First-principles data

PET-MAD-S 1.6 (machine-learned potential) run on Bi2MgBa2 (space group #36) finished: lowest optical phonon at the zone centre (negative if imaginary) = 39.57 cm⁻¹
r2SCAN run on CaCu2Al, (11-20) film, about 10 Å thick, with Sn for the outermost Al finished: work function = 4.0 eV
rMS-RPBEl run on CdV2Cl6 (space group #12), Nb_{V}, 1 in every 6 substituted (remark: not the ground state) finished: largest spin moment on one atom = 2.661 μB
PET-OMAD-S+D3(BJ) (machine-learned potential) run on ScYN2 (space group #141) finished: volume = 12 Å³ per atom
PBEsol run on InAl5Co8Mn2 (space group #10) finished: formation energy = -0.3 eV per atom
r2SCAN+rVV10 run on ScCsS2 (space group #160), Sb_{S} (site 2 of 2), 1 in every 14 substituted finished: substitution energy = 4.2 eV
PBEsol run on (010)-oriented Pt2CoFe surface (space group #8), 5.4 Å thick film finished: density of states within about 0.2 eV of the Fermi level = 1.038 states/eV per atom, spin polarisation near the Fermi level = -61.30 %, largest spin moment on one atom = 3.103 μB
r2SCAN run on Al6BAs7 (space group #160), neutral Va_{As} (site 4 of 7), 56-site supercell finished: largest spin moment on one atom = 0.096 μB
LDA run on AlNi4Ta2Ge5 (space group #139) (remark: doubtful: it includes the strain energy of another functional's geometry) finished: formation energy = -0.2 eV per atom
r2SCAN run on InNbO3, neutral Nb vacancy in a sheet, 30-atom cell finished: net spin moment of the cell = 1 μB
PBEsol run on (10-10)-oriented NaClF2 surface (space group #166), 6.5 Å thick film finished: ionization potential = 6.7 eV
r2SCAN+D3(BJ)-ATM run on SnLiRbF6 (space group #149), neutral H_{i}, vs. pure elements, 27 atoms/cell finished: formation energy = 1.7 eV
r2SCAN+D3(BJ) run on (110)-oriented Zn3CuHf4 surface (space group #123), 9.1 Å thick film finished: work function = 4.3 eV
vdW-DF3-opt1 run on (001)-oriented Ni2Mo surface (space group #139), 10.7 Å thick film finished: work function = 4.5 eV
RS-DDH run on Mo2ZnMgN4 (space group #164) finished: calculated widest gap near the Fermi level = 1.177 eV, calculated gap between filled and empty levels = 1.177 eV
LDA+U run on PuBr3 (space group #63), two-dimensional crystal, number of layers: 1 finished: electron affinity = 4.9 eV
HISS run on (001)-oriented NiLa2S surface (space group #63), 8.2 Å thick film finished: calculated band gap = 0.0 eV
r2SCAN50 run on La2CaO4 (space group #227), neutral Va_{Ca}, 28-site supercell finished: calculated gap between filled and empty levels = 3.854 eV, net spin moment of the cell = 2 μB, largest spin moment on one atom = 0.861 μB
PBEsol run on Fe4Pd3Ni (space group C2/m), (010) surface, 6.8 Å film (remark: doubtful) finished: spin polarisation near the Fermi level = -65.01 %
HSE06 run on SrSbO3 (space group C2/m) finished: hole mass (harmonic mean over directions) = 0.785 m_e
r2SCAN run on (100)-oriented Zn3Pt surface (space group #139), 5.7 Å thick film (remark: doubtful) finished: density of states within about 0.2 eV of the Fermi level = 0.268 states/eV per atom
r2SCAN+rVV10 run on (11-20)-oriented Cu2ScYO4 surface (space group #164), 8.4 Å thick film finished: surface energy = 1.2 J/m²
r2SCAN run on YMn3Al2Ga2O12 (space group C2/m) (remark: not the ground state) finished: bulk modulus = 227 GPa
HSE06 run on Mo4C3 (space group #160), neutral Va_{Mo} (site 3 of 4), 28-site supercell finished: density of states within about 0.4 eV of the Fermi level = 0.439 states/eV per atom
HSE06 run on (100)-oriented In2PSb surface (space group #5), 17.5 Å thick film finished: mean distance to the nearest neighbour = 2.617 Å, distance between the film's outermost nuclei = 16.33 Å, shortest distance between two atoms = 2.514 Å
PBEsol run on (100)-oriented Au2CoLa5 surface (space group #55), 4.5 Å thick film finished: surface energy = 0.8 J/m²
HSE06+D3 run on Hf3S4Se2 (space group #157), two-dimensional crystal, number of layers: 1 finished: calculated smallest direct gap = 2.545 eV
r2SCAN run on TiRu2Al (space group P4/mmm), (110) surface, 6.4 Å film finished: surface energy = 2.6 J/m²
r2SCAN run on Na2UO4 (space group Pbam), Mg substituting for Na, 1 in 8 finished: substitution energy = -0.8 eV
LDA run on (110)-oriented CdAg2GeSe2Te2 surface (space group #42), 9.2 Å thick film (remark: doubtful: it includes the strain energy of another functional's geometry) finished: surface energy = 0.5 J/m²
LDA run on CaWO4 (space group I41/a), Sc substituting for W, 1 in 8 finished: net spin moment of the cell = 3 μB, largest spin moment on one atom = 0.485 μB
LDA run on TiTa2Si3C6 (space group #156), N_{C} (site 5 of 6), 1 in every 18 substituted (remark: doubtful: it includes the strain energy of another functional's geometry) finished: substitution energy = -2.7 eV